r²SCAN+rVV10 gives EtOH adsorbed on a free monolayer of WSe2 (coverage 0.66 per nm², intact) a sum of the net atomic Bader charges over the adsorbate of -0.01 e and a vacuum level shift ΔE$_{vac}$ due to adsorption of -0.10 eV.
r²SCAN+rVV10 predicts that a substrate-free Hf$_{0.5}$Zr$_{0.5}$O$_2$ film 6 cation layers thick, cut parallel to the (110) plane of the tetragonal P42/nmc crystal (indexed on a 3.6 × 3.6 × 5.2 Å cell, Hf and Zr in alternate planes, with 1 × (O replaced by NH) on each face per 26 Å² cell) (remark: not checked against measurements; it may have no barrier to the lower form; only metastable) has a diagonal component of the surface stress tensor along the 5.06 Å cell edge (tension positive) of 2.66 N/m, a transverse surface stress (90° to the 5.06 Å cell axis, tensile > 0) of 4.25 N/m and an unsigned shear surface stress along the cell's 5.06 Å side of 0.01 N/m.
optB88-vdW//rev-vdW-DF2 predicts that the elementary reaction COOH* → CO* + OH* on the Sc–Si termination of ScSi(010) (indices for a cell with c < a < b) (remark: the same calculation in rev-vdW-DF2 missed its lab check; the program warned about an electronic state; the saddle is mainly another motion than the bond's breaking) has a transition-state energy relative to the adsorbed reactant of 0.33 eV.
LAK on r²SCAN geometries gives an O atom (bonded to 1 In, 1 Ga and 1 Zn; 3.17 Å from the defect) at interstitial H (charge -1; as H on metal; nearest metals Zn at 1.8 Å, In at 1.9 Å, In at 2.8 Å, Zn at 3.1 Å and Ga at 3.3 Å) in amorphous indium gallium zinc oxide with an atomic ratio of In:Ga:Zn = 3:1:2 (remark: such values missed their lab check; a learned potential made the glass; usually not the lowest form at this charge; the sign means little, as η is near 1) a ¹⁷O quadrupole coupling C_Q (eQV_zz/h) of -4.41 MHz.
rev-vdW-DF2//r²SCAN+rVV10 gives the etch step HBr(g) → Br (on 1 Ti) + H (on 1 O) (HBr splitting its H-Br bond, starting over Ti and O) on fluorinated anatase TiO2(001), with 4.7 terminal F per nm² (1.28 nm² cell) (remark: not checked against measurements; a higher saddle may lie on the way; the saddle covers only a later part of the step) an activation energy E$_a$, referenced to the adsorbed state of 0.25 eV, an E$_{TS}$ − E$_{separated}$ reactants of 0.01 eV and an effective barrier, defined as the largest rise from any state to a later state of 0.25 eV.
binary-encounter-Bethe (BEB) theory on Hartree-Fock orbitals with an ωB97M-V threshold predicts that gaseous La(OH) (name: hydroxolanthanum) (remark: not checked against measurements; its ionization threshold is unsure; Hartree-Fock's electronic state may differ from DFT's) has a total ionisation cross section σ$_{ion}$ for 50 eV electrons of 9.88 Å², a total ionisation cross section σ$_{ion}$ for 70 eV electrons of 9.41 Å², a total ionisation cross section σ$_{ion}$ for 100 eV electrons of 8.52 Å², a total ionisation cross section σ$_{ion}$ for 200 eV electrons of 6.27 Å², a total ionisation cross section σ$_{ion}$ for 500 eV electrons of 3.53 Å² and a total ionisation cross section σ$_{ion}$ for 1000 eV electrons of 2.11 Å².
B2GP-PLYP-D3(BJ)//ωB97X-D3(BJ) gives the gas-phase dissociative ionization e⁻ + ScMe2(OH) → ScMe(OH)⁺ + CH3 + 2 e⁻ (remark: not checked against measurements) a thermochemical threshold at 0 K of 8.95 eV.
PBE0-D3(BJ)//ωB97X-D3(BJ) gives the gas-phase dissociative ionization e⁻ + SiMe(OMe) → SiMe + OCH3⁺ (rearranged) + 2 e⁻ (remark: not checked against measurements) a thermochemical threshold at 0 K of 11.84 eV.
optB86b-vdW gives a parallel-stacked heterobilayer of ZrS$_2$ on GaSe sliding from the AbbA BcA to the AbbA CaB configuration (sites lettered from the bottom, anions in capitals, strained to a common lattice) (remark: not checked against measurements) a lattice parameter of 3.713 Å, a change in the electrostatic potential discontinuity, top-side minus bottom-side vacuum of 70.8 mV and a switchable 2D polarisation (half the magnitude of the change in vertical dipole per unit area) of 0.313 pC/m.
CCSD(T)//PBE0-D3(BJ) predicts that the gas-phase reaction TeH(CF3) → Te + CHF3 (remark: not checked against measurements; the products need a change of spin) has a ΔH‡ (298 K), one step of 203.7 kJ mol⁻¹.
scalar-relativistic r²SCAN gives a pair of neutral Ar and Mn atoms in vacuum (lowest electronic state found, relative to the separate atoms) (remark: not checked against measurements) an interatomic potential energy U(r) at r = 1.8 Å of 3.658 eV, an interatomic potential energy U(r) at r = 2 Å of 1.896 eV, an interatomic potential energy U(r) at r = 2.2 Å of 1.080 eV, an interatomic potential energy U(r) at r = 2.4 Å of 0.667 eV, an interatomic potential energy U(r) at r = 2.6 Å of 0.432 eV and an interatomic potential energy U(r) at r = 2.8 Å of 0.283 eV.
LAK on r²SCAN geometries predicts that an O atom (bonded to 1 In, 2 Ga and 1 Zn; 3.41 Å from the defect) at an O vacancy (charge +2; the missing O was bonded to 1 In, 1 Ga and 2 Zn; nearest metals Zn at 1.9 Å, Ga at 2.1 Å, Zn at 2.5 Å, In at 3.0 Å and Ga at 3.1 Å) in a-InGaZnO$_4$ (remark: such values missed their lab check; a learned potential made the glass) has a ¹⁷O quadrupole coupling C_Q (eQV_zz/h) of 1.90 MHz.